polar orthorhombic Pca2₁ HfO2 with Al on an Hf site paired with a vacant O site at the 180° domain wall on (010), wall: tetragonal pattern retained and polar layers in register, charge: +1, defect positions: (0, 0, 0) and (-0.25, -0.25, 0.25) in nonpolar parent cell, site: O (CN 3), wall area per complex: 53 Å² | r2SCAN+rVV10 | shortest bond length of Al at its most favourable position at the domain wall 1.80 Å | net atomic charge of Al from Bader analysis, most stable site at the DW 2.58 e | shortest bond length of Al in the energetically favored domain 1.83 Å | AIM charge of Al (Bader partitioning) in the domain of lowest energy 2.58 e